| formula | symmetry | case | observed | method | remark | calculated min. direct gap [eV] |
|---|---|---|---|---|---|---|
| paraelectric LiNbO3 | R-3c | +1.5% equibiaxial strain in (0001) | unstrained LiNbO3 (R3c): smallest direct gap 3.9 eV (single crystal, 298 K, direct transition) | HSE06@PBE | - | 4.468 |
| ordered Si0.5Ge0.25Sn0.25 | P-4m2 | -2% equibiaxial strain in (001) | - | PBEsol | doubtful: the gap is so narrow that the bands may be crossed or inverted | 0.224 |